Simulation summary

According to r2SCAN-L, C12H4N4S3 (Pna21) (at 4.5 GPa) has a calculated energy band gap of 1.04 eV.

According to DFT-r2SCAN, In7 Te1 (Fm3̄m) has a length of lattice vector a of 9.617 angstrom, a density ρ of 6.955 g/cm3, a mean nearest-neighbour distance of 3.400 angstrom, a shortest In–X distance (X in the first shell) of 3.400 angstrom and a maximum first-shell bond length around indium of 3.400 angstrom.

At the rVV10 level, Br1 H3 Pb1 (Cmc2₁) (P = 5 GPa) shows a hole effective mass mh* harmonically averaged over directions of 0.695 m_0.

At the DFT (LDA) level, Ag2 Cs2 Hf1 Se4 (C222) shows an effective mass of electrons of 0.29 m_0.

At the DFT-PBEsol level, C1 Mo1 N1 Ti1 (R3m) (P = 3 GPa) shows a mean atomic volume of 9.7 Å³/atom.

According to mBEEF, Pr1 Rb1 Se2 (R3̄m) has a magnetic moment per atom of 0.50 μB/atom.

According to DFT-r2SCAN, Fe1 Ga1 Mn6 N2 (Fm3̄m) (remark: doubtful) has an enthalpy of formation of -0.35 eV per atom.

According to DFT-PBEsol, As1 Sb2 Te1 (P2/m) (P2/m-type order, 67% pairs of dissimilar atoms) has a density ρ of 6.786 g/cm3 and a mean nearest-neighbour distance of 3.011 angstrom.

At the DFT-PBEsol level, 15R-SiC (R3m) (+0.8% uniaxial strain along [1-100]) shows a calculated minimum direct band gap of 3.107 eV. In experiments on unstrained SiC (3C, F-43m), the smallest direct gap is 6.0 eV (298 K).

At the DFT-r2SCAN level, Pb2AuO2I (R-3m) shows an elastic stiffness coefficient c13 of 44.52 GPa, an elastic stiffness coefficient c33 of 89.73 GPa, an elastic stiffness coefficient c44 of 4.98 GPa, a Poisson's ratio (Hill) of 0.421, a speed of sound (longitudinal, polycrystalline) of 2.765 km/s and a transverse sound velocity vt of the polycrystalline aggregate of 1.022 km/s.

At the DFT (LDA) level, VBr3 (C2/m) (spins alternating (100) planes) shows a density of states within about 0.4 eV of the Fermi energy of 0.960 states/eV per atom and a maximum site-projected spin moment of 1.786 μ_B.

At the DFT-PBEsol level, Fe3 Sn2 (R3̄m) (under uniaxial strain of +2% in the [0001] direction) shows a calculated energy band gap of 0.00 eV.

According to DFT-r2SCAN, LiIrS2 (P-3m1) has a mean atomic volume of 15.9 Å³/atom.

According to HSE06+BSE, lutetium niobate (I4₁/amd) (remark: doubtful) has a binding energy of the lowest Q = 0 exciton of 0.939 eV and a lowest bright exciton energy of 4.987 eV.

At the GLLB-SC level, Y6WS12 (R-3) (-1.6% biaxial strain in the (0001) plane) shows a calculated minimum direct band gap of 1.421 eV.

According to r2SCANh, La2 O6 Pb1 Sn1 (R3) has a calculated energy band gap of 3.83 eV.

At the SevenNet-0 (machine-learned potential) level, CaO2 (I4/mmm) shows a mean atomic volume of 12.5 Å³/atom.

According to DFT-PBEsol, ZnCd4S4Se (P1) has a calculated minimum direct band gap of 1.014 eV.

According to HSE12s, silver chromium thiophosphate (P2/c) (ε = +2.4% along [001], all other strain components zero) (remark: not the ground state) has a magnetic moment per atom of 0.30 μB/atom.

According to r2SCAN+rVV10, HfMoSn2Se8 (C2/m) (-2.25% biaxial strain in the (010) plane) has a density of states within about 0.4 eV of the Fermi energy of 0.360 states/eV per atom, a spin polarization around the Fermi energy of 44.04 %, a maximum site-projected spin moment of 1.736 μ_B, an E_strain of 6.768 meV per atom and a mean biaxial stress (tension positive) of -1.975 GPa.

At the DFT-HSE06 level, Mg1 Sr4 Te5 (I4/mmm) shows a calculated minimum direct band gap of 2.247 eV.

According to DFT-PBEsol, molybdenum trioxide (P4̄2₁m) has a strong optical absorption onset E_onset at 10 μm⁻¹ of 2.445 eV, a reflectance R at λ = 589 nm of 26.13 %, a RI at 589 nm of 3.091, a k at 589 nm of 0.037, a RI at 193 nm of 1.858 and a k at 193 nm of 1.320. Measurements on MoO3 (Pnma) find a refractive index of 2.3.

At the vdW-DF-cx level, Ag2 Al4 Pt1 Ru1 (P4mm) shows a density of states within about 0.2 eV of the Fermi energy of 0.214 states/eV per atom.

At the DFT-PBEsol level, F6 In1 Tl1 (P3̄) (remark: doubtful) shows a hole effective mass mh* harmonically averaged over directions of 2.934 m_0.